Within DFT-r2SCAN, LiCrTi2O6 (No. 146) is found to have a mass density of 4.22 g/cm³, a decomposition energy ΔEd (compound minus competing phases) of 13 meV/atom and a cohesive energy (E_coh) of 6.11 eV atom⁻¹.
Within DFT-r2SCAN, SrRh2Pt3Si3 (No. 63) is found to have a mass density of 10.37 g/cm³, a cohesive energy (E_coh) of 5.72 eV atom⁻¹ and a density of states at the Fermi level of 0.36 per eV per atom.
CsMoO(P2O7) (No. 14) was studied in r2SCAN+U, where its mass density equals 3.76 g/cm³ and its decomposition energy ΔEd (compound minus competing phases) equals -10 meV/atom.
Within DFT-r2SCAN, LuMg2RuO6 (No. 1) is found to have a mass density of 6.21 g/cm³ and a cohesive energy (E_coh) of 5.61 eV atom⁻¹.
Ti2CrB6 (P6/mmm) was studied in DFT-r2SCAN, where its mass density equals 4.74 g/cm³, its decomposition energy ΔEd (compound minus competing phases) equals 13 meV/atom, its cohesive energy (E_coh) equals 6.40 eV atom⁻¹ and its density of states at the Fermi level equals 0.22 per eV per atom.
Mn3Ir4 (No. 139) was studied in DFT-r2SCAN, where its mass density equals 16.19 g/cm³, its decomposition energy ΔEd (compound minus competing phases) equals 21 meV/atom, its cohesive energy (E_coh) equals 5.84 eV atom⁻¹ and its density of states at the Fermi level equals 0.63 per eV per atom.
Within r2SCAN+U, LiY5Mo2O12 (No. 8) is found to have a mass density of 5.47 g/cm³ and a decomposition energy ΔEd (compound minus competing phases) of 3 meV/atom.
GaBr2 (Pnna) was studied in r2SCAN+rVV10, where its mass density equals 4.15 g/cm³, its decomposition energy ΔEd (compound minus competing phases) equals 21 meV/atom and its cohesive energy (E_coh) equals 2.82 eV atom⁻¹. As measured, GaBr2 (phase not stated) has a density of 3.471 g/cm³.
Within DFT-r2SCAN, YAsTe (No. 62) is found to have a mass density of 6.34 g/cm³, a decomposition energy ΔEd (compound minus competing phases) of -13 meV/atom and a cohesive energy (E_coh) of 4.45 eV atom⁻¹.
MgGaSe2Br (No. 156) was studied in r2SCAN+rVV10, where its mass density equals 4.47 g/cm³, its decomposition energy ΔEd (compound minus competing phases) equals 6 meV/atom and its cohesive energy (E_coh) equals 3.50 eV atom⁻¹.
Within DFT-r2SCAN, Hf2Os5B2 (No. 123) is found to have a mass density of 17.52 g/cm³, a decomposition energy ΔEd (compound minus competing phases) of 298 meV/atom, a cohesive energy (E_coh) of 7.53 eV atom⁻¹ and a density of states at the Fermi level of 0.40 per eV per atom.
Within DFT-r2SCAN, Ca3Sc2Ge3O12 (Ia-3d) is found to have a mass density of 4.21 g/cm³, a decomposition energy ΔEd (compound minus competing phases) of -67 meV/atom and a cohesive energy (E_coh) of 5.94 eV atom⁻¹.
Within r2SCAN+rVV10, zircon-type ZrSiO4 is found to have a mass density of 4.66 g/cm³, a decomposition energy ΔEd (compound minus competing phases) of -51 meV/atom and a cohesive energy (E_coh) of 7.18 eV atom⁻¹. In the lab, ZrSiO4 (I41/amd) shows a density of 4.7 g/cm³ (zircon, 298 K).
Within r2SCAN+U+rVV10, Tl4Fe3Cl12 (No. 87) is found to have a mass density of 4.96 g/cm³.
Within DFT-PBE, Sr2Sc2B4O11 (No. 2) is found to have a mass density of 3.54 g/cm³, a decomposition energy ΔEd (compound minus competing phases) of 6 meV/atom and a cohesive energy (E_coh) of 6.65 eV atom⁻¹.
ScGeBO5 (No. 15) was studied in DFT-r2SCAN, where its mass density equals 4.75 g/cm³, its decomposition energy ΔEd (compound minus competing phases) equals 61 meV/atom and its cohesive energy (E_coh) equals 6.20 eV atom⁻¹.
Cr4NiAs5 (No. 5) was studied in DFT-r2SCAN, where its mass density equals 6.58 g/cm³, its cohesive energy (E_coh) equals 3.62 eV atom⁻¹ and its density of states at the Fermi level equals 0.422 per eV per atom.
Within DFT-r2SCAN, Na3Al4Si2 (Imm2) (no spin) is found to have a mass density of 2.08 g/cm³, a cohesive energy (E_coh) of 2.98 eV atom⁻¹ and a density of states at the Fermi level of 0.22 per eV per atom.
Ca2Ir2Al (No. 15) was studied in DFT-r2SCAN, where its mass density equals 7.83 g/cm³, its decomposition energy ΔEd (compound minus competing phases) equals -51 meV/atom, its cohesive energy (E_coh) equals 5.08 eV atom⁻¹ and its density of states at the Fermi level equals 0.48 per eV per atom.
Ti2NiAl4Si2 (I4/mmm) was studied in DFT-r2SCAN, where its mass density equals 3.87 g/cm³, its decomposition energy ΔEd (compound minus competing phases) equals 140 meV/atom, its cohesive energy (E_coh) equals 4.61 eV atom⁻¹ and its density of states at the Fermi level equals 0.47 per eV per atom.
SmAu2Ge2 (No. 129) was studied in DFT-r2SCAN, where its mass density equals 11.27 g/cm³ and its density of states at the Fermi level equals 0.32 per eV per atom.
LiMnVF6 (No. 102) was studied in DFT-PBE, where its mass density equals 3.47 g/cm³, its decomposition energy ΔEd (compound minus competing phases) equals 1 meV/atom and its cohesive energy (E_coh) equals 4.69 eV atom⁻¹. Experiment gives LiMnVF6 (trigonal, LiMnGaF6 type, P321) a density of 3.705 g/cm³ (X-ray density).
AgCuB2S4 (No. 82) was studied in DFT-r2SCAN, where its mass density equals 4.40 g/cm³ and its decomposition energy ΔEd (compound minus competing phases) equals 50 meV/atom.
Within DFT-r2SCAN, VCo3 (No. 194) is found to have a mass density of 8.71 g/cm³, a decomposition energy ΔEd (compound minus competing phases) of 35 meV/atom, a cohesive energy (E_coh) of 4.76 eV atom⁻¹ and a density of states at the Fermi level of 0.73 per eV per atom.